Simulation summary

Li2CdFeF6 (No. 1) by r2SCAN+U → calculated minimum direct band gap 2.14 eV
NaTm(CO3)2 (No. 15) by HSE06 (remark: 4f levels left out) → calculated minimum direct band gap 6.19 eV
ordered Na2.5Li1.5TiS4 (No. 15) by HSE06 → calculated minimum direct band gap 3.47 eV, calculated SOC-corrected band gap 3.37 eV
cotunnite-type BaBrCl by HSE06 → calculated minimum direct band gap 6.03 eV, calculated SOC-corrected band gap 5.89 eV